Computed values

Formula, Space group, Method, Remark, Net moment [μB/atom]
Bi3Pt2Sb, P2_1, r2SCAN, -, 0.0
Tb2O3, C2/m, r2SCAN, 4f moments left out, 0.0